Crystal & Space group & System & Functional & Remark & Result \\
\hline
amorphous Ga-Zn oxide (Ga:Zn = 5:1) & - & O atom (bonded to 2 Ga and 1 Zn; 1.44 Å from the defect) at interstitial H (charge -1; as a hydroxyl; nearest metals Ga at 2.3 Å, Ga at 2.4 Å, Ga at 2.6 Å, Ga at 2.7 Å and Zn at 3.1 Å) & HSE06 on r²SCAN geometries & such values missed their lab check; a learned potential made the glass; metals trap two of the electrons & quadrupole coupling C_Q of ¹⁷O -6.29 MHz \\
gaseous SiF3(NEtMe) & - & name: (ethylmethylamino)trifluorosilane & binary-encounter-Bethe (BEB) theory on G0W0 levels//ωB97X-D3(BJ) & this method missed its lab check & peak total electron-impact ionization cross section 15.9 Å² \\
amorphous ZnSnO3 & - & reaction Zn-O + NH3 → Zn-NH2 + H-O of one molecule with one Zn-O bond, at one 1.96 Å bond picked for a low product, with the attacked Zn bonded to 4 O, and the leaving O to 3 Zn and 1 Sn at angles of 98°, 109° and 148° to the bond & transition-state theory on r²SCAN+rVV10 & not checked against measurements; a learned potential made the glass; other bonds change too; may be several orders of magnitude too high; the search is unsure in glasses with a metal; the attacked bond doesn't fully break; includes a lasting rearrangement of the glass; no tunnelling or back reaction & log10 of the rate per bond in s⁻¹ (in equilibrium with the gas at 1 bar, 25 °C) -23.3 \\
α-cristobalite SiO2(101) with 4.9 single silanols per nm² & - & band of the O-H stretch of hydrogen-bonded OH bonded to Al and Si (one mode per cell) at the reacting site after the step Al-O-H* + Hf(NMe2)4 → Al-O-Hf(NMe2)3* + HNMe2 (earlier: AlMe3 monomer binds at O-H and loses Me as CH4, then H2O replaces the grafted group's Me with OH, releasing CH4 (twice)), 1.6 nm² cell & r²SCAN+rVV10 & not checked against measurements; the product may have lower forms & infrared intensity (per cell, field normal to the surface) 0.2 km/mol \\
diffusion of the interstitial C along the coincidence interface of Al3Sc(111) with N-terminated WC-type TaN(0001) & - & lattices matched 1:4 by surface cells, in-plane rotation 0°, TaN lattice strained to fit by -1.6% and -1.6% & PBEsol & the same calculation in r2SCAN missed its lab check; an idealized interface & segregation energy from the same defect in bulk Al3Sc (negative if bound) -0.08 eV \\
S diffusion along the Ru(0001)/N-terminated TiN(111) coincidence interface & - & lattices matched 16:13 by surface cells, in-plane rotation 13.9°, TiN lattice strained to fit by 0.3% and 0.3% & r2SCAN & this method missed its lab check; an idealized interface & segregation energy from its most stable site in bulk Ru (negative if bound) -1.88 eV \\
otherwise uncovered Si$_{0.5}$Ge$_{0.5}$(001)-2×1, commensurate with the silicon lattice at −2.0% strain & - & reaction NH* → N* + H* (decomposition of an adsorbed fragment; the group's H moves to a surface Ge atom that is bonded to its site) bridging neighbouring atoms of two dimers in one row (Si and Si), surface cell area 2.36 nm² & transition-state theory on rev-vdW-DF2//r²SCAN+rVV10 & r2SCAN+rVV10 missed its lab check on barriers; one random arrangement of the alloy; the surface rearranged as it relaxed & log10 of the rate constant of crossing the barrier in s⁻¹ (400 °C) -0.5; log10 of the rate constant of crossing the barrier in s⁻¹ (600 °C) 2.6; log10 of the rate constant of crossing the barrier in s⁻¹ (800 °C) 4.6; log10 of the rate constant of crossing the barrier in s⁻¹ (1000 °C) 6.0 \\
bare aluminum (111) substrate & - & band of the antisymmetric deformation of CH3 bonded to Si (mixed with the antisymmetric deformation of CH3 bonded to Al; 4 modes per cell) at the reacting site after the step SiMe3* → SiMe2* + Me* (earlier: SiMe3(NMe2) dissociates at its bond to NMe2), 1.1 nm² supercell & rev-vdW-DF2 & such values missed their lab check in r2SCAN+rVV10; the product may have lower forms & harmonic wavenumber (intensity-weighted mean) 1396 cm-1 \\
β-Si$_3$N$_4$(0001) with NH$_2$ and NH coverages of 6.0 and 6.0 nm⁻² & - & band of the rock of NH2 bonded to Si (one mode per cell) at the reacting site after the step N-H* + SiMe3Cl → N-SiMe2Cl* + CH4, 1.5 nm² supercell & rev-vdW-DF2 & not checked against measurements; the product may have lower forms & infrared intensity (per cell, field normal to the surface) 8.8 km/mol \\
hexagonal CSi & P6$_3$mc & Sc on the Si sublattice at the C-terminated core of the Frank partial dislocation of vacancy character, 4H, 1/4[0001] Burgers vector, ⟨11-20⟩ line, (0001) fault, lowest core configuration found, one defect per 12.3 Å of dislocation line & HSE06 on r²SCAN geometries & the same calculation in r2SCAN missed its lab check in Si; the clean core has a lower form, which was corrected for & binding energy to the dislocation (positive if they attract, Fermi level 0.74 eV above the valence band) 3.57 eV; binding energy to the dislocation (positive if they attract, Fermi level 2.27 eV above the valence band) 2.42 eV \\
reaction Ni(CH2CHCH2)(Cp)* → Ni(CH2CHCH)(Cp)* + H* on Al/Ni-terminated NiAl(110) precovered with 10.7 H per nm² & - & 0.94 nm² surface supercell & rev-vdW-DF2 & the barrier may be too high, as the path starts above the reactants' lowest state & C-H distance in the transition state (breaking bond) 1.86 Å; magnitude of the transition state's imaginary frequency (rigid slab) 452 cm-1; net Bader charge on the adsorbate in the transition state -0.88 e; zero-point correction to the forward barrier -0.15 eV \\
corundum-type Ga$_2$O$_3$ & - & Mg substituting for Ga (Mg$_{Ga}$), charge state +1 & r2SCAN & - & distance from Mg to O (the 4th nearest O) 1.99 Å; stretching force constant between Mg and O (the 4th nearest O) 5.2 eV/Å²; distance from Mg to O (the 5th nearest O) 2.11 Å; stretching force constant between Mg and O (the 5th nearest O) 2.2 eV/Å²; distance from Mg to O (the 6th nearest O) 2.20 Å; stretching force constant between Mg and O (the 6th nearest O) 0.1 eV/Å² \\
clean GaN(10$\bar{1}$0) surface & - & etch step *GaCl + Cl2(g) → *GaCl-Cl + Cl (on 1 N), where Cl is shared with Ga (Cl2 splitting its Cl-Cl bond; once the site has reacted with 1 Cl2), surface unit cell of 0.99 nm² & rev-vdW-DF2//r²SCAN+rVV10 & not checked against measurements; a barrierless path may exist; a higher saddle may lie on the way; a lower path may exist; other bonds change too; the product is barely a minimum; the product isn't quite the equation's; the saddle covers only a later part of the step; the saddle covers only part of the step & reverse barrier 0.01 eV \\
isolated slab with 6 metal-atom layers built from bulk P21/c Hf$_{0.5}$Zr$_{0.5}$O$_2$ in the (001) orientation & - & Hf/Zr planar ordering, 2×1 surface supercell, bare, 2 Sc_Hf and 1 V_O per 53 Å² cell, dopants in the central layers & r²SCAN+rVV10 & not checked against measurements; the k-mesh can miss a band edge & ionisation energy (face with the higher vacuum level before doping) 7.52 eV; ionisation energy (face with the lower vacuum level before doping) 7.34 eV; electron affinity (face with the higher vacuum level before doping) 3.93 eV; electron affinity (face with the lower vacuum level before doping) 3.75 eV; computed band gap (counting any surface states) 3.59 eV \\
amorphous oxide with a metal composition of In:Ga:Zn = 5:1:3 & - & O atom (bonded to 1 In, 1 Ga and 1 Zn at 1.79 to 2.10 Å), quenched structure 5, no defects & r2SCAN & such values missed their lab check; a learned potential made the glass & quadrupole coupling C_Q of ¹⁷O 4.48 MHz; field-gradient asymmetry η 0.35 \\
amorphous oxide with a metal composition of In:Ga:Zn = 1:1:2 & - & O atom (bonded to 1 Ga and 2 Zn; 3.90 Å from the defect) at interstitial H (charge -1; as a hydroxyl; nearest metals Zn at 2.4 Å, Zn at 2.5 Å, Zn at 2.5 Å, Ga at 2.5 Å and Zn at 2.9 Å) & r2SCAN & not checked against measurements; a learned potential made the glass; it may ionize in a larger cell; metals trap two of the electrons, and in HSE06 such forms are almost never as stable as charge +1; without the cell's charged background, about 0.2 eV higher per unit of positive charge; with the core hole its sign may differ & initial-state O 1s binding-energy shift (relative to its element's mean in the defect-free film) -0.40 eV; initial-state O 1s binding-energy shift (relative to the same atom without the defect) 0.11 eV \\
an O vacancy with added 2 H near the interface of orthorhombic Hf0.5Zr0.5O2(100) on amorphous Al2O3 & - & 0.7 Å into the amorphous Al2O3 from interface 1 & r2SCAN & one site in one model; this method missed its lab check & O-H bond length (charge state +2) 0.973 Å; harmonic O-H stretch wavenumber (charge state +2) 3584 cm-1; anharmonic O-H stretch wavenumber (charge state +2) 3379 cm-1; harmonic O-D stretch wavenumber (charge state +2) 2609 cm-1; anharmonic O-D stretch wavenumber (charge state +2) 2500 cm-1 \\
non-crystalline In$_2$O$_3$ & - & In atom (bonded to 6 O at 2.09 to 2.36 Å) (the lower in coupling of 2 such), quenched structure 5, no defects & r2SCAN & such values missed their lab check, which had only other elements; a learned potential made the glass & quadrupole coupling C_Q of ¹¹⁵In -157 MHz; field-gradient asymmetry η 0.63 \\
wurtzite ZnO & P63mc & Cu on Zn's site next to Li on Zn's site, charge -1, spin 1/2, about Cs symmetry, nucleus: Zn with 4 O at 1.94 to 1.99 Å, 3.13 Å from the atom with the most spin, mean of 2 alike & HSE06 & the isotropic part lacks core polarization & principal ⁶⁷Zn hyperfine value (smallest in size) -2.50 MHz; principal ⁶⁷Zn hyperfine value (middle in size) -2.56 MHz; principal ⁶⁷Zn hyperfine value (largest in size) -3.50 MHz \\
TiN(001)/a-SiO$_2$/TiN(001) (+1.7 O/nm²) & - & N atom (bonded to 6 Ti at 2.06 to 2.19 Å; 2.0 Å from the defect's centre; 4.2 Å into the electrode from the electrode's other outer plane) at interstitial H (3.2 Å into the electrode from the electrode's outer plane) in a stack & PBEsol ΔSCF on r²SCAN geometries & atoms' shifts narrowly missed their lab check; one small model of the interface & core-level N 1s binding energy (from the Fermi level, calibrated to one measured line) 397.28 eV; core-level N 1s binding-energy shift (relative to the mean line inside the electrode without the defect) -0.15 eV; initial-state part of the N 1s shift (relative to the mean line inside the electrode without the defect) -0.05 eV; final-state (screening) part of the N 1s shift (relative to the mean line inside the electrode without the defect) -0.10 eV \\
tetragonal O$_3$PbTi & P4mm & Cl interstitial defect (Cl$_{i}$) & DD-RSH-CAM & a lower state may be missing; the guest may have taken a host atom's site; this method missed its lab check & transition level above valence band (+3/+1) 0.34 eV \\
amorphous oxide with a metal composition of In:Ga:Zn = 2:3:1 & - & O atom (of a hydroxyl; neighbours Ga at 1.91 Å (which has 5 O), In at 2.16 Å (6 O); H at 0.979 Å; 0.98 Å from the defect) at interstitial H (charge +1; as a hydroxyl; nearest metals Ga at 2.4 Å, Ga at 2.7 Å, In at 2.7 Å, Zn at 2.8 Å and Ga at 2.9 Å), spectrum broadened by 1 eV, photon energies calibrated using the experimental ZnO peak & r²SCAN with half a core hole & not checked against measurements; a learned potential made the glass & peak cross-section of the O K-edge absorption (1st of 3 peaks) 0.79 Mb; peak cross-section of the O K-edge absorption (2nd of 3 peaks) 1.18 Mb; peak cross-section of the O K-edge absorption (3rd of 3 peaks) 0.64 Mb \\
clean monoclinic HfO$_2$($\bar{1}$11) surface & - & Ta atom (in C8H24N4Ta; bonded to 4 N, and to 2 O of the surface) of the adsorbed product of the step Ta(NMe2)5 → Ta(NMe2)4* + NMe2*, areal coverage of 0.76 per square nanometer & r²SCAN on r²SCAN+rVV10 geometries & the product may have lower forms; less sure, as electrons probably drifted into a level that the hole pulls down & Bader charge of Ta (with the core hole, counting its charge) 2.43 e; adsorbate's gain of Bader electrons with the core hole (which overstates the charge transfer) 0.40 \\
zinc blende AsGa & F$\bar{4}$3m & Si–vacancy complex (Si$_{As}$–V$_{Ga}$), charge -1, spin 1/2, about Cs symmetry, nucleus: Ga with 4 As at 2.45 to 2.47 Å, 2.46 Å from the atom with the most spin & PBEsol on HSE06 geometries & this charge is never the stable one; not a gapped ground state in this method & net spin on the atom (in its Voronoi cell) 0.011 electrons \\
zircon-type HfO$_4$Si & - & B–Ti complex (B$_{Si}$–Ti$_{Hf}$), lowest formation energy configuration for each q & r2SCAN & not checked against measurements & lowest principal value of the elastic dipole (positive if it expands the crystal) (charge -1, Fermi level at the valence band top) -16.9 eV; middle principal value of the elastic dipole (positive if it expands the crystal) (charge -1, Fermi level at the valence band top) -16.8 eV; highest principal value of the elastic dipole (positive if it expands the crystal) (charge -1, Fermi level at the valence band top) -15.8 eV \\
α-Ge & - & substitutional Pd atom (Pd$_{Ge}$), total spin moment of 1 μB in the -1 charge state and 0 μB in the -2 charge state & DD-r²SCAN & the spin is unsure; the carrier changes its orbital on the way; such barriers missed their lab check, and real ones can be far lower & classical capture barrier from the configuration-coordinate curves (electron capture at charge -1) 0.00 eV; Marcus capture barrier (electron capture at charge -1) 0.00 eV; Marcus capture barrier (hole capture at charge -2) 0.88 eV \\
pre-reaction complex of the gas-phase protolysis SnCl$_4$ + CH$_3$C(O)OH → Sn(CH$_3$C(O)O)Cl$_3$ + HCl & - & S = 0 & r²SCAN-D4//ωB97X-D3(BJ) & not checked against measurements & enthalpy at 298 K relative to the separated reactants -41.8 kJ/mol \\
In-Ga-O in the amorphous phase (In:Ga at. ratio 1:2) & - & In atom (bonded to 6 O; 2.68 Å from the defect) at interstitial H (charge -1; as H on metal; nearest metals Ga at 1.5 Å, In at 2.7 Å, Ga at 2.8 Å, Ga at 3.5 Å and Ga at 3.6 Å) & r2SCAN & not checked against measurements; a learned potential made the glass; usually not the lowest form at this charge; includes a lasting rearrangement of the glass; without the cell's charged background, about 0.2 eV higher per unit of positive charge; with the core hole its sign may differ & initial-state In 1s binding-energy shift (relative to its element's mean in the defect-free film) 0.38 eV; initial-state In 1s binding-energy shift (relative to the same atom without the defect) 0.64 eV \\
hydroxylated hexagonal La$_2$O$_3$(0001) surface at a coverage of 10.0 OH nm⁻² & - & surface O atom (bonded to H and 2 La, and to Al of the adsorbate; donating an H bond to O; 0.1 Å above the adsorbate-free surface's top heavy atom) beside the adsorbed product of the step O-AlMe(OiPr)* + H2O → O-Al(OH)(OiPr)* + CH4 (earlier: AlMe2(OiPr) monomer binds at O-H and loses Me as CH4), areal coverage of 0.83 per square nanometer & r²SCAN+rVV10 & one of several forms of this termination; the surface is metastable, as it has a lower form; the product may have lower forms & bond length O-H 0.98 Å; shortest bond length O-La 2.59 Å; longest bond length O-La 2.81 Å; bond length O-Al (to the adsorbate) 1.78 Å; hydrogen-bond length from H to its acceptor (donated to O) 1.83 Å \\
gas-phase protolysis Cu(P(CH3)3)(acac) + HCl → Cu(P(CH3)3)Cl + Hacac & - & Hacac: acetylacetone (enol), acac: acetylacetonate & transition-state theory with Eckart tunneling on ωB97M-V//ωB97X-D3(BJ) & this method missed its lab check on rates; overstated, as the saddle lies below the reactants & log10 of the rate constant in cm³ molecule⁻¹ s⁻¹ (100 °C, high-pressure limit) -10.0; log10 of the rate constant in cm³ molecule⁻¹ s⁻¹ (200 °C, high-pressure limit) -10.8; log10 of the rate constant in cm³ molecule⁻¹ s⁻¹ (300 °C, high-pressure limit) -11.3; log10 of the rate constant in cm³ molecule⁻¹ s⁻¹ (400 °C, high-pressure limit) -11.7 \\
reaction Ru(CH2CHCHCH2)(PhEt)* → Ru(CH2CHCHCH2)* + PhEt* on Ru(0001) precovered with 1.3 PhEt per nm² & - & 1.59 nm² cell, PhEt: ethylbenzene & harmonic transition-state theory on optB88-vdW//rev-vdW-DF2 & the same calculation in rev-vdW-DF2 missed its lab check on clean surfaces' barriers; an adsorbate's ring lies on the surface, and has nearly left its metal; an earlier saddle may be higher; may be too fast, as any rise to the separated fragments isn't counted & log10 of the forward rate constant in s⁻¹ (200 °C) 12.3; log10 of the forward rate constant in s⁻¹ (300 °C) 12.4; log10 of the forward rate constant in s⁻¹ (400 °C) 12.5 \\
V_Ge center in the near-interface region of SiO$_2$-on-Si$_{0.5}$Ge$_{0.5}$(001) with Si$_{0.5}$Ge$_{0.5}$ strained in plane to Si & - & 6.2 Å deep in Si$_{0.5}$Ge$_{0.5}$ from interface 2, site coordinated by 2 Ge and 2 Si & r2SCAN & one site in one model; one charge is only metastable; not converged with the cell's size; the same calculation in HSE06 missed its lab check & transition level above valence band of Si0.5Ge0.5 (+1/0) -0.39 eV; transition level above valence band of Si0.5Ge0.5 (0/-1) -0.02 eV \\